Formula  Symmetry  Case  Method  Remark  Result
NbTe4  P4/mcc  -1.5% biaxial strain in the (100) plane  r²SCAN  -  strain-induced change in total energy 4.330 meV/atom; half-trace of the in-plane stress tensor (compression negative) -1.530 GPa
CuLaGe  P-6m2  +0.75% biaxial strain in the (0001) plane  MACE-MPA-0 (machine-learned potential)  -  strain-induced change in total energy 0.859 meV/atom; half-trace of the in-plane stress tensor (compression negative) 0.818 GPa
Ge4Sb2S7  R-3m  -3% uniaxial strain along [1-100]  rev-vdW-DF2  -  strain-induced change in total energy 5.638 meV/atom; stress along the uniaxial loading direction (positive for tension) -2.711 GPa
Mo4Cr2Ta3  P-3m1  +0.75% uniaxial strain along [1-100]  SevenNet-l3i5 (machine-learned potential)  -  strain-induced change in total energy 0.276 meV/atom; stress along the uniaxial loading direction (positive for tension) 0.755 GPa
Bi2CN2O2  P-3m1  -1.2% biaxial strain in the (10-10) plane  PET-OMat-S (machine-learned potential)  -  strain-induced change in total energy 1.842 meV/atom; half-trace of the in-plane stress tensor (compression negative) -1.577 GPa
tetradymite-type Sb2SeTe2  R-3m  +5.4% shear strain between [1-100] and [0001]  r²SCAN+D3(BJ)  -  strain-induced change in total energy 3.817 meV/atom; shear stress τ 0.595 GPa
InCd2Ag3Ba3Ge6  F222  +1.12% shear strain between [010] and [100]  PET-MAD-S 1.6 (machine-learned potential)  -  strain-induced change in total energy 0.433 meV/atom; shear stress τ 0.496 GPa
ZnGaInO4  R3m  +4.5% shear strain between [11-20] and [1-100]  r²SCAN  -  strain-induced change in total energy 4.347 meV/atom; shear stress τ 2.647 GPa
In8As7Sb  P-4m2  +2.4% biaxial strain in the (001) plane  HSE  doubtful: the k-mesh, or the interpolation on it, may be too coarse  strain-induced change in total energy 9.603 meV/atom; half-trace of the in-plane stress tensor (compression negative) 1.701 GPa
Pt5Cu2Al7  Cmmm  -2.4% biaxial strain in the (001) plane, other dimensions held  PET-OMat-S (machine-learned potential)  -  strain-induced change in total energy 18.07 meV/atom; half-trace of the in-plane stress tensor (compression negative) -8.935 GPa
anatase (TiO2)  -  +2.25% shear strain between [001] and [110]  GGA-PBEsol  -  strain-induced change in total energy 0.829 meV/atom; shear stress τ 1.032 GPa
Tl3RbCs2I6  C2/m  -1.2% biaxial strain in the (001) plane  r²SCAN  -  strain-induced change in total energy 0.552 meV/atom; half-trace of the in-plane stress tensor (compression negative) -0.142 GPa
AuSi2  Pbca  +1.5% shear strain between [100] and [001]  MACE-MPA-0 (machine-learned potential)  -  strain-induced change in total energy 0.326 meV/atom; shear stress τ 0.394 GPa
SnPbSeTe  Pmm2  -1.2% biaxial strain in the (001) plane  SOGGA  -  strain-induced change in total energy 2.550 meV/atom; half-trace of the in-plane stress tensor (compression negative) -1.213 GPa
Co2FeGe  P4/mmm  +0.8% biaxial strain in the (001) plane  MACE-MPA-0 (machine-learned potential)  -  strain-induced change in total energy 0.551 meV/atom; half-trace of the in-plane stress tensor (compression negative) 0.980 GPa
InAl4N2P3  R3m  +1% biaxial strain in the (0001) plane  r²SCAN  -  strain-induced change in total energy 2.304 meV/atom; half-trace of the in-plane stress tensor (compression negative) 2.162 GPa
VNiO4  Imma  +2.4% biaxial strain in the (001) plane  GGA-PBEsol  doubtful  strain-induced change in total energy 16.09 meV/atom; half-trace of the in-plane stress tensor (compression negative) 11.45 GPa
Ag3PdLa4  Pmm2  +1.5% biaxial strain in the (001) plane, other dimensions held  SevenNet-l3i5 (machine-learned potential)  -  strain-induced change in total energy 3.964 meV/atom; half-trace of the in-plane stress tensor (compression negative) 1.450 GPa
Ti5Co2  C2/c  +1% uniaxial strain along [010]  GGA-PBEsol  -  strain-induced change in total energy 0.513 meV/atom; stress along the uniaxial loading direction (positive for tension) 0.807 GPa
InSe  C2/m  -1.5% biaxial strain in the (100) plane  HSE06+D3  -  strain-induced change in total energy 1.891 meV/atom; half-trace of the in-plane stress tensor (compression negative) -0.720 GPa
CsHBr2  I4/mcm  +1.5% shear strain between [110] and [001]  PET-OMAD-S+D3(BJ) (machine-learned potential)  -  strain-induced change in total energy 0.130 meV/atom; shear stress τ 0.088 GPa
MnMoWV  P4_2/mmc  -0.5% uniaxial strain along [001]  MACE-MPA-0 (machine-learned potential)  -  strain-induced change in total energy 0.386 meV/atom; stress along the uniaxial loading direction (positive for tension) -1.726 GPa
Cu2CdGeSe2Te2  Fmm2  -0.8% uniaxial strain along [100]  PET-OMat-S (machine-learned potential)  -  strain-induced change in total energy 0.310 meV/atom; stress along the uniaxial loading direction (positive for tension) -0.453 GPa
AlGaPSb  P3m1  +3.38% shear strain between [0001] and [11-20]  DFT-LDA  -  strain-induced change in total energy 2.540 meV/atom; shear stress τ 1.010 GPa